DFT results

* La3Ru2 in R-3c: r2SCAN+SOC electronic density of states near the Fermi level (within about 0.4 eV) 0.602 states/eV per atom